Crystal & Space group & System & Theory & Result \\
\hline
Pd₆RuCr & P4/mmm & - & PET-OMat-S (machine-learned potential) & ΔH_f 0.07 eV per atom \\
Al₂CuNi₃ & P3m1 & - & HSE06 & DOS near E_F (about ±0.2 eV) 0.404 states/eV per atom; shear modulus (VRH average) 53.38 GPa; VRH Young's modulus 142.8 GPa; C11 219.4 GPa; C12 102.9 GPa; C13 97.54 GPa \\
C6H8Te4 & P1 & at 4 GPa & r²SCAN+D3(BJ) & atomic volume 12.7 Å3/atom \\
SnIn₂Pt₆Sb & P6̄m2 & - & GAM & atomic volume 19.9 Å3/atom \\